DFT results

orthorhombic Ta6Cr3Co3C2 (Imm2, no. 44) by GGA-PBE -> formation enthalpy -0.34 eV atom⁻¹